First-principles data

We ran DFT-r2SCAN on the (100) surface of MgZn4S5 (I-4) and found that its E_surf is 0.73 J m-2. When a (221)-oriented Zr6PbTe surface (Pm-3) is calculated with r²SCAN+rVV10, the work function Φ is 3.58 eV.